DFT results

Calculations on a surface Ga atom (bonded to 3 O, and to N of the adsorbate; 1.6 Å below the adsorbate-free surface's top heavy atom) beside the adsorbed product of the step OH* + N2H4 → NHNH2* + H2O on β-phase Ga₂O₃ (010) facet with a hydroxyl layer of 5.8 terminally bound and 5.8 bridge-bonded OH per nm² (coverage = 0.73/nm2) with r²SCAN+rVV10 (remark: the product may have lower forms) yield a shortest bond length Ga-O of 1.84 Å, a longest bond length Ga-O of 1.90 Å and a bond length Ga-N (to the adsorbate) of 1.87 Å.